Simulation summary

[PBEsol on r2SCAN geometries] added Be atom in a-Ni50Zr50, relaxed from the largest voids, mean over sites (remark: the same calculation in r2SCAN missed its lab check; a learned potential made the glass; other atoms move most in some hops; single hops understate the barrier to diffusion): smallest single-jump activation barrier = 0.64 eV
[RPBE on r2SCAN geometries] added Ti atom in a-Ir45Ta55, relaxed from the largest voids, mean over sites (remark: the same calculation in r2SCAN missed its lab check; a learned potential made the glass; single hops understate the barrier to diffusion): smallest single-jump activation barrier = 1.42 eV
[RPBE on r2SCAN geometries] added Ga atom in a-ZrB2, relaxed from the largest voids, mean over sites (remark: the same calculation in r2SCAN missed its lab check; a learned potential made the glass; single hops understate the barrier to diffusion): smallest single-jump activation barrier = 1.63 eV, saddle-point solution energy of the lowest-barrier hop vs. bulk Ga = 2.40 eV
[r2SCAN meta-GGA] added Si atom in a-Ni50Zr50, relaxed from the largest voids, mean over sites (remark: this method missed its lab check; a learned potential made the glass; single hops understate the barrier to diffusion): smallest single-jump activation barrier = 0.80 eV
[RPBE on r2SCAN geometries] amorphous Ru50Zr50 with one added V atom, relaxed from the largest voids, mean over sites (remark: the same calculation in r2SCAN missed its lab check; a learned potential made the glass; some hops end in hardly any well; single hops understate the barrier to diffusion): smallest single-jump activation barrier = 1.10 eV
[RPBE on r2SCAN geometries] added Na atom in a-Ru80P20, relaxed from the largest voids, mean over sites (remark: the same calculation in r2SCAN missed its lab check; a learned potential made the glass; other atoms move most in some hops; single hops understate the barrier to diffusion): smallest single-jump activation barrier = 1.90 eV
[PBEsol on r2SCAN geometries] added Y atom in a-Ni55W45, relaxed from the largest voids, mean over sites (remark: the same calculation in r2SCAN missed its lab check; a learned potential made the glass; other atoms move most in some hops; single hops understate the barrier to diffusion): smallest single-jump activation barrier = 2.36 eV
[r2SCAN meta-GGA] an extra Si atom in amorphous Hf41Si11N48, relaxed from the largest voids, mean over sites (remark: this method missed its lab check; a learned potential made the glass; other atoms move most in some hops; single hops understate the barrier to diffusion): smallest single-jump activation barrier = 0.92 eV, saddle-point solution energy of the lowest-barrier hop vs. bulk Si = 1.85 eV
[PBEsol on r2SCAN geometries] added Ga atom in a-Cu50Ta50, relaxed from the largest voids, mean over sites (remark: the same calculation in r2SCAN missed its lab check; a learned potential made the glass; single hops understate the barrier to diffusion): smallest single-jump activation barrier = 0.87 eV
[PBEsol on r2SCAN geometries] added Nb atom in a-W64B20N16, relaxed from the largest voids, mean over sites (remark: the same calculation in r2SCAN missed its lab check; a learned potential made the glass; single hops understate the barrier to diffusion): smallest single-jump activation barrier = 2.72 eV, saddle-point solution energy of the lowest-barrier hop vs. bulk Nb = 2.53 eV
[PBEsol on r2SCAN geometries] added In atom in a-Mo2C, relaxed from the largest voids, mean over sites (remark: the same calculation in r2SCAN missed its lab check; a learned potential made the glass; single hops understate the barrier to diffusion): smallest single-jump activation barrier = 2.31 eV, saddle-point solution energy of the lowest-barrier hop vs. bulk In = 4.34 eV
[r2SCAN meta-GGA] added Nb atom in a-Ir45Ta55, relaxed from the largest voids, mean over sites (remark: this method missed its lab check; a learned potential made the glass; single hops understate the barrier to diffusion): smallest single-jump activation barrier = 1.91 eV